First-principles data

rev-vdW-DF2 predicts that Cu_3 on the (101) face of α-cristobalite SiO2, single silanol number 4.9 OH/nm² (putative global minimum, unreacted with the surface) (remark: the same calculation in r2SCAN+rVV10 missed its lab check; may include a change of the surface itself) has an energy gain per atom on clustering of isolated adatoms (positive if clustering is favorable) of 1.16 eV, a reaction energy for cluster(N) → cluster(N−1) + isolated adatom, all adsorbed of 1.09 eV, an E/atom above the bulk metal of 1.98 eV and a mean adsorption energy per atom relative to free atoms (positive = exothermic) of 1.62 eV.
DFT (PBEsol) predicts that Ni_2 on H-terminated Si(100)-(2×1), one H per dimer atom (lowest-energy motif found, surface reactions not excluded) (remark: the same calculation in r2SCAN+rVV10 missed its lab check; an atom lies within the surface; it reacts with the surface, and a lower structure may well be missing) has an energy gain per atom on clustering of isolated adatoms (positive if clustering is favorable) of 0.02 eV, an E/atom above the bulk metal of 0.36 eV and a mean adsorption energy per atom relative to free atoms (positive = exothermic) of 5.10 eV.
RPBE gives Ru_2 on TiN(111):F, with F in all sites of the next N layer (lowest-energy motif found, surface reactions not excluded) (remark: the same calculation in r2SCAN+rVV10 missed its lab check; it reacts with the surface, and a lower structure may well be missing; an idealized termination) an energy gain per atom on clustering of isolated adatoms (positive if clustering is favorable) of 1.15 eV, an E/atom above the bulk metal of 2.90 eV and a mean adsorption energy per atom relative to free atoms (positive = exothermic) of 3.07 eV.